DFT results

With DFT-r2SCAN, we obtain for a (100)-oriented surface of ordered CdSn0.5Si0.5P2 (I-4) (5.8 Å slab) an EA of 3.81 eV.